1. Y<sub>2</sub>Te<sub>2</sub>S in R-3m, with the lattice vectors of Bi<sub>2</sub>Te<sub>2</sub>S: LDA theoretical bandgap 0.53 eV